Simulation summary

partially F-substituted H–Si(111), one H per top Si atom before 5.2 H→F exchanges per nm², one impact of a neutral 25 eV Ar atom, polar angle 0°, aim 0.1 Å from highest Si, trajectory clearing H at 1.5 Å above the top by 0.10 Å and Si at the top by 0.10 Å, T_slab = 0 K, depth origin at the host's highest atom, positive downward
functional: r2SCAN molecular dynamics
remark: one trajectory, not a mean
kinetic energy of the slab (at 35.3 fs): 8.95 eV
kinetic energy of the slab (at 46.9 fs): 12.15 eV
kinetic energy of the slab (at 114.7 fs): 3.79 eV
kinetic energy of the slab (at 195.7 fs): 2.79 eV
kinetic energy of the slab (at 249.7 fs): 2.78 eV
kinetic energy of the slab (at 291.7 fs): 2.52 eV

monolayer WSe2, one impact of a neutral 35 eV Ar atom, perpendicular impact aimed 0.51 Å off the topmost Se and 1.48 Å off W 1.7 Å under the top, slab held at 0 K, depths counted downward from the highest host atom, negative above it
functional: r2SCAN molecular dynamics
remark: one trajectory, not a mean
kinetic energy of the slab (at 1 fs): 0.00 eV
kinetic energy of the slab (at 6 fs): 0.00 eV
kinetic energy of the slab (at 11 fs): 0.00 eV
kinetic energy of the slab (at 16.2 fs): 0.13 eV
kinetic energy of the slab (at 23.9 fs): 7.28 eV
kinetic energy of the slab (at 34.7 fs): 15.47 eV

reconstructed bare β-Si3N4(0001), one impact of a neutral 15 eV Ar atom, 0° incidence, targeted 0.1 Å from the highest atom, which is N, passing 0.10 Å from N level with the top and 1.47 Å from Si 0.6 Å under the top, 0 K slab, z positive into the surface from the host's highest atom
functional: r2SCAN molecular dynamics
remark: one trajectory, not a mean
kinetic energy of the slab (at 1.3 fs): 0.00 eV
kinetic energy of the slab (at 8.9 fs): 0.00 eV
kinetic energy of the slab (at 16.8 fs): 0.12 eV
kinetic energy of the slab (at 25.9 fs): 2.91 eV
kinetic energy of the slab (at 50.4 fs): 4.09 eV
kinetic energy of the slab (at 92.4 fs): 4.57 eV

bare monoclinic HfO2(-111), one impact of a neutral 25 eV Br atom, incident along the normal, on a line that passes 0.80 Å from O 1.2 Å below the top and 1.59 Å from Hf 1.2 Å below the top, slab at 0 K, depths below the host's highest atom, negative above it
functional: r2SCAN molecular dynamics
remark: one trajectory, not a mean
kinetic energy of the slab (at 1.2 fs): 0.00 eV
kinetic energy of the slab (at 9.2 fs): 0.01 eV
kinetic energy of the slab (at 17.3 fs): 0.03 eV
kinetic energy of the slab (at 25.3 fs): 0.08 eV
kinetic energy of the slab (at 33.5 fs): 0.34 eV
kinetic energy of the slab (at 43.7 fs): 3.26 eV

(2×1)-O phase on Mo(110), with half a monolayer of O in threefold hollow sites, one impact of a neutral 50 eV Ar atom, perpendicular incidence, aimed 0.1 Å off the highest Mo atom, path 1.77 Å from O (1.1 Å above the top) and 1.78 Å from O (1.1 Å above the top), substrate at 0 K, depths from the host's highest atom, positive downward, negative above
functional: r2SCAN molecular dynamics
remark: one trajectory, not a mean
kinetic energy of the slab (at 0.8 fs): 0.00 eV
kinetic energy of the slab (at 5 fs): 0.00 eV
kinetic energy of the slab (at 9.2 fs): 0.00 eV
kinetic energy of the slab (at 13.5 fs): 0.11 eV
kinetic energy of the slab (at 18 fs): 1.16 eV
kinetic energy of the slab (at 21.3 fs): 7.67 eV

unhydroxylated α-quartz SiO2(0001) terminated by siloxane bridges, one impact of a neutral 25 eV Ar atom, incident along the normal, aimed at a point 0.1 Å from the highest Si atom, on a line that passes 1.57 Å from O at the top and 1.51 Å from O 0.1 Å below the top, slab at 0 K, depths below the host's highest atom, negative above it
functional: r2SCAN molecular dynamics
remark: one trajectory, not a mean
kinetic energy of the slab (at 1.2 fs): 0.00 eV
kinetic energy of the slab (at 7.1 fs): 0.00 eV
kinetic energy of the slab (at 13.1 fs): 0.02 eV
kinetic energy of the slab (at 19.5 fs): 0.70 eV
kinetic energy of the slab (at 24.4 fs): 4.07 eV
kinetic energy of the slab (at 38.5 fs): 13.18 eV

initially bare W(110), after adding 14.2 O per nm², one impact of a neutral 15 eV Ar atom, incident along the normal, aimed at a point 0.1 Å from the highest atom, which is O, on a line that passes 0.11 Å from O 1.2 Å above the top and 1.60 Å from W at the top, slab at 0 K, depths below the host's highest atom, negative above it
functional: r2SCAN molecular dynamics
remark: one trajectory, not a mean
kinetic energy of the slab (at 1.3 fs): 0.00 eV
kinetic energy of the slab (at 8.9 fs): 0.00 eV
kinetic energy of the slab (at 16.6 fs): 0.07 eV
kinetic energy of the slab (at 26.3 fs): 2.30 eV
kinetic energy of the slab (at 28.1 fs): 3.10 eV
kinetic energy of the slab (at 67.9 fs): 8.94 eV

free monolayer of h-BN, one impact of a neutral 35 eV Ar atom, incident along the normal, aimed at a point 0.1 Å from the highest B atom, on a line that passes 0.10 Å from B at the top and 1.38 Å from N at the top, slab at 0 K, depths below the host's highest atom, negative above it
functional: r2SCAN molecular dynamics
remark: one trajectory, not a mean
kinetic energy of the slab (at 1 fs): 0.00 eV
kinetic energy of the slab (at 6 fs): 0.00 eV
kinetic energy of the slab (at 11 fs): 0.01 eV
kinetic energy of the slab (at 16.3 fs): 0.46 eV
kinetic energy of the slab (at 21.1 fs): 6.99 eV
kinetic energy of the slab (at 24.5 fs): 15.47 eV

chlorine-terminated Si0.5Ge0.5 (100) in the 2×1 reconstruction with singly capped dimer atoms, one impact of a neutral 35 eV Ar atom, polar angle 0°, aim 0.1 Å from highest Si, trajectory clearing Cl at 1.9 Å above the top by 0.64 Å and Si at the top by 0.10 Å, T_slab = 0 K, depth origin at the host's highest atom, positive downward
functional: r2SCAN molecular dynamics
remark: one trajectory, not a mean
kinetic energy of the slab (at 35 fs): 24.42 eV
kinetic energy of the slab (at 45.8 fs): 23.72 eV
kinetic energy of the slab (at 113.7 fs): 14.94 eV
kinetic energy of the slab (at 233.3 fs): 11.23 eV
kinetic energy of the slab (at 329.3 fs): 9.11 eV
kinetic energy of the slab (at 395.3 fs): 8.37 eV

monolayer WS2, one impact of a neutral 25 eV Ar atom, perpendicular impact aimed 0.49 Å off the topmost S and 1.42 Å off W 1.6 Å under the top, slab held at 0 K, depths counted downward from the highest host atom, negative above it
functional: r2SCAN molecular dynamics
remark: one trajectory, not a mean
kinetic energy of the slab (at 613.9 fs): 4.03 eV

clean TiN(100) surface, one impact of a neutral 25 eV H atom, perpendicular impact aimed 1.08 Å off the topmost N and 1.12 Å off Ti 0.2 Å under the top, slab held at 0 K, depths counted downward from the highest host atom, negative above it
functional: r2SCAN molecular dynamics
remark: the total energy wasn't well conserved; one trajectory, not a mean; leaves out the loss to the electrons, which may be larger
kinetic energy of the slab (at 5.7 fs): 0.11 eV
kinetic energy of the slab (at 6.8 fs): 0.17 eV
kinetic energy of the slab (at 19.5 fs): 1.88 eV
kinetic energy of the slab (at 25.6 fs): 3.36 eV
kinetic energy of the slab (at 33.3 fs): 4.42 eV
kinetic energy of the slab (at 49.1 fs): 4.01 eV